DFT results

With r²SCAN+rVV10, we obtain for a surface O atom (bonded to 2 Al, and to Al of the adsorbate; accepting an H bond from O; 0.1 Å above the adsorbate-free surface's top heavy atom) beside the adsorbed product of the step O-AlEt2* + H2O → O-AlEt(OH)* + C2H6 (earlier: AlEt3 monomer binds at O-H and loses Et as C2H6) on hydroxylated (0001) surface of α-Al2O3 with a bridging OH density of 15.3 nm⁻² (coverage 0.73 per nm²) (remark: the product may have lower forms) a shortest O-Al bond distance of 1.80 angstrom, a maximum bond distance r_max(O–Al) of 1.90 angstrom, a surface–adsorbate O–Al bond length of 1.76 angstrom and a H···A hydrogen-bond length (accepted from O) of 2.26 angstrom.